First-principles data

## Al7GaN8 (Cm), C-for-N substitution, ordered alloy, lattice site 2a, coordination shell Al ×3, Ga ×1 at avg. 1.91 Å
DD-RSH-CAM results
remark: a charge may not be stable; this method missed its lab check
(4+/3+) transition level above the valence band: 0.63 eV
(4+/3+) transition level below the conduction band: 5.35 eV

## clean Ge(001)-2×1, reaction SnH4(g) → SnH3* + H* (dissociative adsorption) at the two atoms of one dimer (bare Ge and bare Ge), 2.56 nm² cell
r2SCAN+rVV10 results
remark: this method missed its lab check on barriers; a barrierless path may exist
energy barrier measured from the adsorbed state: 0.16 eV
transition state energy with respect to the isolated reactants: -0.38 eV
Ea,rev: 1.53 eV

## amorphous HfOF2, ligand transfer F* + HCl → Cl* + HF, which hands Cl to a top Hf atom (originally bonded to 6 F), 1.39 nm² cell
r2SCAN+rVV10 results
remark: one site of one small amorphous model
Bader atomic charge of the reacting fluorine atom in the transition-state structure: -0.69 e
Bader atomic charge of the reacting hafnium atom in the transition-state structure: 2.89 e
Bader atomic charge of the reacting hydrogen atom in the transition-state structure: 0.55 e
Bader atomic charge of the reacting chlorine atom in the transition-state structure: -0.52 e

## ruthenium (P63/mmc), Ti_Ru-H_i pair, 96-site cell, d_pair = 3.29 Å, 3 host neighbors in common, CN(H–Ru) = 6
PBEsol on rescaled r2SCAN geometries results
remark: not checked against measurements
binding energy of the complex (positive if association is favoured): 0.053 eV

## WSi2 (C11b), (112)[1-10] symmetric tilt GB, Sn on Si site, one solute per 0.82 nm² of GB, occupying the most loosely packed Si site
DFT-r2SCAN results
remark: not checked against measurements
solute binding energy relative to a substitutional site in bulk WSi2, negative if bound: -0.71 eV

## Ag adatom on Re(0001)
RPBE results
remark: the same calculation in r2SCAN+rVV10 missed its lab check on metal adatoms
atomic adsorption energy with respect to the isolated atom (negative means binding): -2.191 eV

## acidic Si–O hydrolysis (cluster: SiF3-OSi(OH)3, model for: SiO2, etchant: aq. H3O⁺), 1 M etchant, 6 more waters treated explicitly, associative channel
PBE0-D3(BJ)/SMD//B3LYP-D4 results
remark: this method missed its lab check; the change with temperature is unreliable; probably too high, as the hydronium must stay beside the bond
log10 of the per-bond transition state theory rate in s⁻¹ at 80 °C in 1 M etchant: 4.7
log10 of the per-bond transition state theory rate in s⁻¹ at 160 °C in 1 M etchant: 4.2

## CH2C(C)CH(ads) → CH2CC(ads) + CH(ads) on Al/Cu-terminated θ CuAl2(101)
rev-vdW-DF2 results
remark: not checked against measurements
energy of reaction with all species adsorbed separately: 0.72 eV

## a-In-Ga-O (cation ratio In:Ga = 1:5), O atom (neighbours Ga at 1.88 Å (which has 5 O), Ga at 1.92 Å (5 O), Ga at 1.92 Å (5 O)), quenched structure 7, no defects, broadening of 1 eV, energy axis shifted so the ZnO peak matches experiment
LAK with a full core hole on r2SCAN geometries results
remark: such values missed their lab check; a learned potential made the glass
O K-edge absorption onset at a cross section of 0.25 Mb: 533.10 eV
center of gravity of the O K-edge absorption from 528 to 548 eV: 539.04 eV
position of the 1st of 3 absorption peaks at the O K edge: 535.1 eV
O K-edge absorption peak energy (2nd of 3 peaks): 537.4 eV
hν at O K-edge XAS peak 3 of 3: 544.0 eV

## reaction 2/11 Co(s) + Zn(C2H5)2(g) → 1/11 Co2Zn11(s) + 3/2 C(s) + 5/2 CH4(g)
RPBE//rev-vdW-DF2 results
remark: this method missed its lab check, putting depositions too far uphill
electronic reaction energy ΔEr: -1.93 eV
ΔG at 200 °C with each gas at 1 bar: -2.69 eV
ΔG at 300 °C with each gas at 1 bar: -2.83 eV
ΔG at 400 °C with each gas at 1 bar: -2.96 eV

## reaction TiCl4* + SiI3* → TiCl3* + SiClI3* on Si/Ti-terminated C54-TiSi2(131) (axes a < b < c)
rev-vdW-DF2 results
remark: this method missed its lab check; the saddle has no imaginary mode on a rigid slab; close to its periodic image, so may depend on the cell's size; a much lower path may exist; a reactant or product has no intact minimum; further bonds break past the saddle
activation barrier with respect to the separately adsorbed reactants: 1.56 eV

## gaseous HfEt(NMe2), name: (dimethylamido)(ethyl)hafnium
binary-encounter-Bethe (BEB) theory on G0W0 levels//ωB97X-D3(BJ) results
remark: not checked against measurements; the spin-orbit correction may lower a closed shell slightly too much
total electron impact ionisation cross-section at 8 eV: 1.13 Å²
total electron impact ionisation cross-section at 10 eV: 2.49 Å²
total electron impact ionisation cross-section at 12 eV: 3.96 Å²
total electron impact ionisation cross-section at 15 eV: 6.47 Å²
total electron impact ionisation cross-section at 20 eV: 11.1 Å²
total electron impact ionisation cross-section at 30 eV: 17.0 Å²

## gaseous Zn(NH2)2, name: diamidozinc
binary-encounter-Bethe (BEB) theory on G0W0 levels//ωB97X-D3(BJ) results
remark: not checked against measurements
incident electron energy at maximum ionization cross section: 88 eV

## GaN(10-10) with coadsorbed OH and H, one on each first-layer Ga and N atom, respectively, C atom (in C3H9Si; bonded to 3 H and Si; one of 3 alike) of reacted SiMe3Cl (split into C3H10OSi (with OH from the slab, with no bond to the surface) and Cl (on Ga)), coverage 1.01 × 10¹⁴ cm⁻²
HSE06 ΔSCF on r2SCAN+rVV10 geometries results
remark: its lab check passed, but had no case like this; other products may be lower
C 1s core-level binding energy (CLBE, from the surface's pre-adsorption vacuum level, aligned to one measured peak): 288.84 eV

## amorphous In-Ga-Zn oxide (In:Ga:Zn = 5:1:6), O atom (neighbours In at 2.12 Å (which has 4 O), In at 2.26 Å (4 O), In at 2.30 Å (6 O), In at 2.43 Å (6 O); 2.53 Å from the defect) at an O vacancy holding one H (charge 0; as H on metal; the missing O was bonded to 2 In and 2 Zn; nearest metals Zn at 1.9 Å, In at 2.0 Å, In at 2.0 Å, Zn at 2.3 Å and Zn at 3.1 Å)
HSE06 on r2SCAN geometries results
remark: a learned potential made the glass; it may ionize in a larger cell; this form is never the stable one in HSE06
spin-up minus spin-down s-electron count in the atomic PAW sphere: 0.005 electrons
np↑ − np↓ within the atomic PAW sphere: 0.057 electrons

## single oxygen vacancy near the interface between (100)-oriented orthorhombic HfO2 and the amorphous SiO2 beneath it, offset 0.7 Å from interface no. 1 toward the interior of the orthorhombic HfO2
DFT-HSE06 results
remark: one site in one model; this method missed its lab check
position of the +1/0 level above the valence-band top of orthorhombic HfO2: 4.89 eV